DFT results

Calculations on aqueous [Ca(C2O4)(OH)(H2O)6]⁻ (distorted dodecahedral, singlet, ligand bound by 1 carboxyl O; ligand, in any protonation state: oxalate) with ωB97M-V/SMD//B3LYP-D4 with no outer waters yield an intrinsic atomic orbital partial charge on calcium of 1.76 e, a q_IAO(ox) of -1.77 e, a mean IAO charge of the aqua ligands of -0.04 e, a sum of IAO atomic charges over the OH ligand of -0.72 e and an IAO charge on the most positive H of 0.423 e.